{"compound": "near-interface N dangling bond back-bonded to three Ga atoms in Al2O3/GaN(0001)", "system": "1.3 Å from the Al2O3/N-face GaN(000-1) interface (interface 2), on the GaN side", "method": "TASK", "remark": "one site in one model; shallow levels aren't counted", "charge state with minimum formation energy at the GaN VBM [e]": 0.00, "equilibrium charge state with E_F at the conduction band edge of GaN [e]": -1}